DFT results

Zn3Al2Se6 [R3, No. 146] / DFT (r2SCAN) (remark: signs depend on the cell's orientation) / second-harmonic coefficient (d33) 14.4 pm/V / second-harmonic coefficient (d31) -7.07 pm/V / second-harmonic coefficient (d11) -2.65 pm/V / second-harmonic coefficient (d22) -0.11 pm/V